CaRhAs2 (space group Pnma) was studied in DFT (r2SCAN), where its Im ε_inter at ħω = 3 eV equals 13 and its Im ε_inter at ħω = 5 eV equals 6.7. Sn2AgSe4 (space group Fd-3m, cubic) was studied in r2SCAN+rVV10, where its Im ε_inter at ħω = 0.5 eV equals 0.50, its Im ε_inter at ħω = 0.75 eV equals 0.00, its Im ε_inter at ħω = 1 eV equals 0.00, its Im ε_inter at ħω = 1.25 eV equals 0.36, its Im ε_inter at ħω = 1.5 eV equals 3.0 and its Im ε_inter at ħω = 2 eV equals 3.5. Within DFT (r2SCAN), FeVSc (space group Imma, orthorhombic) is found to have an Im ε_inter at ħω = 3 eV of 17 and an Im ε_inter at ħω = 5 eV of 7.7. Within DFT (r2SCAN), Al4Au3MgCa2 (space group P-4m2, tetragonal) is found to have an Im ε_inter at ħω = 0.5 eV of 80, an Im ε_inter at ħω = 0.75 eV of 33, an Im ε_inter at ħω = 1 eV of 19, an Im ε_inter at ħω = 1.25 eV of 14, an Im ε_inter at ħω = 1.5 eV of 12 and an Im ε_inter at ħω = 2 eV of 9.1. ScRu2Sn2 (space group Pmmn) was studied in DFT (r2SCAN), where its Im ε_inter at ħω = 3 eV equals 12 and its Im ε_inter at ħω = 5 eV equals 11. Within DFT (r2SCAN), Ni6Ca3SiB2 (space group R-3m, rhombohedral) is found to have an Im ε_inter at ħω = 0.5 eV of 71, an Im ε_inter at ħω = 0.75 eV of 52, an Im ε_inter at ħω = 1 eV of 39, an Im ε_inter at ħω = 1.25 eV of 29, an Im ε_inter at ħω = 1.5 eV of 22 and an Im ε_inter at ħω = 2 eV of 11. Within DFT (r2SCAN), Ga2Au3Ba (space group Cmcm, orthorhombic) is found to have an Im ε_inter at ħω = 3 eV of 11 and an Im ε_inter at ħω = 5 eV of 5.2. In3HgIr (space group Pm-3m, cubic) was studied in DFT (r2SCAN), where its Im ε_inter at ħω = 0.5 eV equals 0.15, its Im ε_inter at ħω = 0.75 eV equals 0.03, its Im ε_inter at ħω = 1 eV equals 0.84, its Im ε_inter at ħω = 1.25 eV equals 5.9, its Im ε_inter at ħω = 1.5 eV equals 7.2 and its Im ε_inter at ħω = 2 eV equals 13. Au2PdGa (space group P4/mmm) was studied in DFT (r2SCAN), where its Im ε_inter at ħω = 0.5 eV equals 25, its Im ε_inter at ħω = 0.75 eV equals 15, its Im ε_inter at ħω = 1 eV equals 12, its Im ε_inter at ħω = 1.25 eV equals 20, its Im ε_inter at ħω = 1.5 eV equals 25 and its Im ε_inter at ħω = 2 eV equals 19. Rh2RuSc3 (space group P4/mmm, tetragonal) was studied in DFT (r2SCAN), where its Im ε_inter at ħω = 3 eV equals 10 and its Im ε_inter at ħω = 5 eV equals 14. ZnAuPt2Sc4 (space group R-3m, rhombohedral) was studied in DFT (r2SCAN), where its Im ε_inter at ħω = 0.5 eV equals 108, its Im ε_inter at ħω = 0.75 eV equals 44, its Im ε_inter at ħω = 1 eV equals 20, its Im ε_inter at ħω = 1.25 eV equals 11, its Im ε_inter at ħω = 1.5 eV equals 7.8 and its Im ε_inter at ħω = 2 eV equals 6.2. Within DFT (r2SCAN), ZrPd2Zn (space group Pmmn) is found to have an Im ε_inter at ħω = 3 eV of 15 and an Im ε_inter at ħω = 5 eV of 12. Ta6RuRh5 (space group Immm) was studied in DFT (r2SCAN), where its Im ε_inter at ħω = 0.5 eV equals 64, its Im ε_inter at ħω = 0.75 eV equals 28, its Im ε_inter at ħω = 1 eV equals 17, its Im ε_inter at ħω = 1.25 eV equals 15, its Im ε_inter at ħω = 1.5 eV equals 15 and its Im ε_inter at ħω = 2 eV equals 23. Al5Ag3Ba2 (space group Ibam, orthorhombic) was studied in DFT (r2SCAN), where its Im ε_inter at ħω = 0.5 eV equals 90, its Im ε_inter at ħω = 0.75 eV equals 48, its Im ε_inter at ħω = 1 eV equals 34, its Im ε_inter at ħω = 1.25 eV equals 27, its Im ε_inter at ħω = 1.5 eV equals 21 and its Im ε_inter at ħω = 2 eV equals 13. Within DFT (r2SCAN), RhZr2Si (space group Pmc21, orthorhombic) is found to have an Im ε_inter at ħω = 0.5 eV of 74, an Im ε_inter at ħω = 0.75 eV of 44, an Im ε_inter at ħω = 1 eV of 40, an Im ε_inter at ħω = 1.25 eV of 40, an Im ε_inter at ħω = 1.5 eV of 34 and an Im ε_inter at ħω = 2 eV of 26. Pd5CuSe8 (space group F-43m, cubic) was studied in DFT (r2SCAN), where its Im ε_inter at ħω = 3 eV equals 9.0 and its Im ε_inter at ħω = 5 eV equals 4.4.